When the initial uptake of GaCl3 with no inhibitor on bare Mo(110) versus amorphous Al2O3 with 7.2 OH per nm² (precursor at 10 Pa) is calculated with transition-state theory on rev-vdW-DF2//r2SCAN+rVV10 (no better than guessing on published processes) (remark: this method missed its lab check on sticking probabilities; first steps on ideal surfaces, not a film's selectivity; one patch of a glass that a learned potential made; the slab has a lower form; this approach missed its lab check on selectivity; uptake on Al2O3 may be too high; uptake on Mo(110) may be too high), the log10 of the uptake rate on Mo(110) over that on Al2O3 (150 °C) is 0.0 and the log10 of the uptake rate on Mo(110) over that on Al2O3 (250 °C) is 0.6.